{"formula": "C3O8Ti", "sg": "C2, no. 5", "xc": "DFT-PBEsol", "calculated density [g/cc]": 3.314, "average nearest-neighbor distance [Å]": 1.411, "lattice constant a [Å]": 5.771, "b [Å]": 5.795, "unit cell dimension c [Å]": 6.351, "angle β between the conventional lattice vectors a and c [degrees]": 91.47}
{"formula": "GaVGe2", "sg": "P3m1", "xc": "DFT-PBE", "calculated density [g/cc]": 5.928, "average nearest-neighbor distance [Å]": 2.517, "lattice constant a [Å]": 4.015, "unit cell dimension c [Å]": 16.00, "average nearest-neighbor distance at the 4-coordinate Ge site [Å]": 2.561}
{"formula": "As2In3P", "sg": "P3m1, no. 156", "xc": "DFT-PBE", "calculated density [g/cc]": 5.098, "average nearest-neighbor distance [Å]": 2.628, "lattice constant a [Å]": 4.320, "unit cell dimension c [Å]": 10.59, "average nearest-neighbor distance at the 4-coordinate In site [Å]": 2.646}
{"formula": "CuO", "sg": "Cmce, no. 64", "experimental value": "CuO (monoclinic, C2/c): density = 6.4 g/cm³ (298 K)", "xc": "rVV10", "calculated density [g/cc]": 6.132, "average nearest-neighbor distance [Å]": 1.989, "lattice constant a [Å]": 3.936, "b [Å]": 5.492, "unit cell dimension c [Å]": 7.972, "average nearest-neighbor distance at the 4-coordinate Cu site [Å]": 1.997}
{"formula": "AlNbO4", "sg": "P-1", "xc": "DFT-r2SCAN", "calculated density [g/cc]": 4.212, "average nearest-neighbor distance [Å]": 1.795, "lattice constant a [Å]": 5.128, "b [Å]": 7.496, "unit cell dimension c [Å]": 7.904, "average nearest-neighbor distance at the 3-coordinate Al site [Å]": 1.772}
{"formula": "NbMo3N4", "sg": "P-6m2", "case": "P-6m2 order with 6% unlike pairs", "xc": "DFT-PBE", "calculated density [g/cc]": 8.822, "average nearest-neighbor distance [Å]": 2.191, "lattice constant a [Å]": 2.879, "unit cell dimension c [Å]": 22.90}
{"formula": "AlN2P", "sg": "P3m1, no. 156", "xc": "PBE+D3(BJ)", "calculated density [g/cc]": 3.226, "average nearest-neighbor distance [Å]": 1.812, "lattice constant a [Å]": 2.875, "unit cell dimension c [Å]": 24.73, "mean first-shell distance at the P site [Å]": 1.844}
{"formula": "HfSe2", "sg": "P6_3/mmc, no. 194", "experimental value": "HfSe2 (P-3m1): density = 7.46 g/cm³", "xc": "rev-vdW-DF2", "calculated density [g/cc]": 7.500, "average nearest-neighbor distance [Å]": 2.694, "lattice constant a [Å]": 3.648, "unit cell dimension c [Å]": 12.93, "average nearest-neighbor distance at the 3-coordinate Se site [Å]": 2.694}
{"formula": "1T-RhTe2", "experimental value": "density = 8.26 g/cm³ (X-ray density), a = 3.92, c = 5.41 Å (CdI2 type, high-temperature)", "xc": "rev-vdW-DF2", "calculated density [g/cc]": 8.209, "average nearest-neighbor distance [Å]": 2.660, "lattice constant a [Å]": 3.932, "unit cell dimension c [Å]": 5.409, "average nearest-neighbor distance at the 6-coordinate Rh site [Å]": 2.660}
{"formula": "CaO6TaV", "sg": "F-43m, no. 216", "xc": "DFT-PBEsol", "calculated density [g/cc]": 5.545, "average nearest-neighbor distance [Å]": 1.955, "lattice constant a [Å]": 7.610, "average nearest-neighbor distance at the 6-coordinate V site [Å]": 1.849}
{"formula": "TiNbAl6", "sg": "C2/m", "xc": "DFT-r2SCAN", "calculated density [g/cc]": 4.008, "average nearest-neighbor distance [Å]": 2.699, "lattice constant a [Å]": 9.398, "b [Å]": 3.822, "unit cell dimension c [Å]": 7.649, "angle β between the conventional lattice vectors a and c [degrees]": 114.1}
{"formula": "Ga3In2Sb5", "sg": "Imm2", "xc": "DFT-PBEsol", "calculated density [g/cc]": 5.630, "average nearest-neighbor distance [Å]": 2.683, "lattice constant a [Å]": 4.445, "b [Å]": 22.17, "unit cell dimension c [Å]": 6.271, "average nearest-neighbor distance at the 4-coordinate In site [Å]": 2.805}
{"formula": "Ga3N6Sc2Y", "sg": "Pm, no. 6", "xc": "DFT-PBEsol", "calculated density [g/cc]": 5.991, "average nearest-neighbor distance [Å]": 2.119, "lattice constant a [Å]": 5.515, "b [Å]": 3.137, "unit cell dimension c [Å]": 7.563, "angle β between the conventional lattice vectors a and c [degrees]": 91.14}
{"formula": "ReSe4Ta", "sg": "P-6m2, no. 187", "xc": "PBE+D3(BJ)", "calculated density [g/cc]": 9.326, "average nearest-neighbor distance [Å]": 2.551, "lattice constant a [Å]": 3.385, "unit cell dimension c [Å]": 12.26, "average nearest-neighbor distance at the 6-coordinate Ta site [Å]": 2.585}
{"formula": "TaMoCo2Al4", "sg": "Pmm2", "xc": "DFT-PBE", "remark": "not the ground state", "calculated density [g/cc]": 7.260, "average nearest-neighbor distance [Å]": 2.628, "lattice constant a [Å]": 3.702, "b [Å]": 3.862, "unit cell dimension c [Å]": 8.042, "average nearest-neighbor distance at the 12-coordinate Ta site [Å]": 2.795}
{"formula": "AsMoPRb2", "sg": "Immm, no. 71", "xc": "DFT-PBEsol", "calculated density [g/cc]": 4.367, "average nearest-neighbor distance [Å]": 2.759, "lattice constant a [Å]": 4.720, "b [Å]": 4.892, "unit cell dimension c [Å]": 12.28, "average nearest-neighbor distance at the 4-coordinate Mo site [Å]": 2.403}